First-principles data

amorphous InGaZnO4 of low density (5.53 g/cm³), O atom (bonded to 2 In and 1 Ga at 1.87 to 2.01 Å), defect-free, quenched sample 5 by LAK on r²SCAN geometries (remark: such values missed their lab check; a learned potential made the glass) => ¹⁷O quadrupolar coupling constant C_Q 4.73 MHz